Task: estimate the LDA+SOC result for Zr4S2Se5Te (P3m1) (-1.5% biaxial strain in the (0001) plane).
Answer: DOS near EF (about ±0.4 eV) 0.215 states/eV per atom

Task: estimate the optB88-vdW result for C3H9ISn (P2_1/m).
Answer: calculated bandgap 3.8 eV

Task: estimate the SevenNet-0 (machine-learned potential) result for PbAuF5 (P-1) (remark: doubtful: it relaxed to a cell whose proportions differ from the given one's by over 8%).
Answer: bulk modulus K 12 GPa

Task: estimate the r²SCAN result for AgGaS2 (P3m1).
Answer: directional harmonic mean hole mass ⟨1/mh*⟩⁻¹ 0.561 m₀

Task: estimate the r²SCAN+D3(BJ) result for Ba2SrS3 (P-3m1) (remark: doubtful: it includes the strain energy of another functional's geometry).
Answer: E_form -2.5 eV atom⁻¹

Q: What does HSE06 give for Ba2ZrHfO6 (P4/mmm)?
A: The calculated bandgap is 4.9 eV.

Task: estimate the r²SCAN result for scheelite SrWO4 (I4_1/a) (-3.6% biaxial strain in the (110) plane, other dimensions held).
Answer: mean biaxial stress (tension positive) -7.423 GPa

Task: estimate the PBEsol result for MgCd2Hg2Te5 (Imm2) (remark: doubtful: the gap is so narrow that the bands may be inverted).
Answer: directional harmonic mean hole mass ⟨1/mh*⟩⁻¹ 0.085 m₀